[optB86b-vdW] a 5-layer stack of WSe2 in AbA BaB CbC BaB AbA stacking, sites lettered from the bottom, anions in capitals (remark: not checked against measurements; sensitive to the choice of valence shells): binding energy per interface between layers = 25.13 meV/Å^2